DFT results

Formula  Symmetry  Theory  Result
ZrAg3Y3Se8  R-3m, rhombohedral  r2SCAN+rVV10  dE_g/dP -40.4 meV/GPa; calculated change in band gap per unit volumetric strain 2.26 eV; calculated rate of change of the minimum vertical gap with the natural logarithm of volume 2.23 eV; bulk modulus 56.1 GPa
V2Te9  C2/c, monoclinic  r2SCAN+rVV10  dE_g/dP -162 meV/GPa; calculated change in band gap per unit volumetric strain 2.64 eV; calculated rate of change of the minimum vertical gap with the natural logarithm of volume 2.56 eV; log-log slope of magnetic moment versus volume 0.47; bulk modulus 16.3 GPa
Sr4As2O  I4/mmm  r2SCAN+rVV10  dE_g/dP -25.8 meV/GPa; calculated change in band gap per unit volumetric strain 1.37 eV; calculated rate of change of the minimum vertical gap with the natural logarithm of volume 1.38 eV; bulk modulus 52.9 GPa
Zr6In2S  Fm-3m  DFT (r2SCAN)  dE_g/dP -3.0 meV/GPa; calculated change in band gap per unit volumetric strain 0.32 eV; calculated rate of change of the minimum vertical gap with the natural logarithm of volume 0.20 eV; bulk modulus 105 GPa
Ca2Cs3F7  I4/mmm, tetragonal  DFT (r2SCAN)  dE_g/dP 129 meV/GPa; calculated change in band gap per unit volumetric strain -5.54 eV; calculated rate of change of the minimum vertical gap with the natural logarithm of volume -5.79 eV; bulk modulus 43.0 GPa
Ca2ScTaO6  P21/m  DFT (r2SCAN)  dE_g/dP -1.1 meV/GPa; calculated change in band gap per unit volumetric strain 0.18 eV; calculated rate of change of the minimum vertical gap with the natural logarithm of volume 0.04 eV; bulk modulus 166 GPa
TlHCO2  Pnna  DFT (r2SCAN)  dE_g/dP -155 meV/GPa; calculated change in band gap per unit volumetric strain 1.90 eV; calculated rate of change of the minimum vertical gap with the natural logarithm of volume 1.90 eV; bulk modulus 12.3 GPa
LaKGeS4  P21, monoclinic  r2SCAN+rVV10  dE_g/dP -96.5 meV/GPa; calculated change in band gap per unit volumetric strain 2.34 eV; calculated rate of change of the minimum vertical gap with the natural logarithm of volume 1.03 eV; bulk modulus 24.2 GPa
C5H8N4O3  P21, monoclinic  r2SCAN+rVV10  dE_g/dP -146 meV/GPa; calculated change in band gap per unit volumetric strain 2.11 eV; calculated rate of change of the minimum vertical gap with the natural logarithm of volume 2.34 eV; bulk modulus 14.5 GPa
CsH3P2O6  P-1  DFT (r2SCAN)  dE_g/dP 173 meV/GPa; calculated change in band gap per unit volumetric strain -3.40 eV; calculated rate of change of the minimum vertical gap with the natural logarithm of volume -3.62 eV; bulk modulus 19.6 GPa
C12H9ClMnN8  P-1, triclinic  r2SCAN+rVV10  dE_g/dP -50.1 meV/GPa; calculated change in band gap per unit volumetric strain 0.69 eV; calculated rate of change of the minimum vertical gap with the natural logarithm of volume 0.68 eV; log-log slope of magnetic moment versus volume -0.01; bulk modulus 13.7 GPa
Mo2V2O11  R-3m, rhombohedral  r2SCAN+rVV10  dE_g/dP 9.0 meV/GPa; calculated change in band gap per unit volumetric strain -0.46 eV; calculated rate of change of the minimum vertical gap with the natural logarithm of volume -0.58 eV; bulk modulus 51.3 GPa
Al2CaGeO6  R-3, rhombohedral  DFT (r2SCAN)  dE_g/dP 64.8 meV/GPa; calculated change in band gap per unit volumetric strain -8.21 eV; calculated rate of change of the minimum vertical gap with the natural logarithm of volume -7.89 eV; bulk modulus 127 GPa
CuBa2O2F  R-3m, rhombohedral  DFT (r2SCAN)  dE_g/dP -28.2 meV/GPa; calculated change in band gap per unit volumetric strain 1.29 eV; calculated rate of change of the minimum vertical gap with the natural logarithm of volume 1.18 eV; bulk modulus 45.8 GPa
Rh4Cu3YO12  Im-3, cubic  DFT (r2SCAN)  dE_g/dP -2.1 meV/GPa; calculated change in band gap per unit volumetric strain 0.50 eV; calculated rate of change of the minimum vertical gap with the natural logarithm of volume -0.07 eV; bulk modulus 239 GPa
InAg2SbS4  Pmn21, orthorhombic  r2SCAN+rVV10  dE_g/dP -69.2 meV/GPa; calculated change in band gap per unit volumetric strain 2.71 eV; bulk modulus 39.1 GPa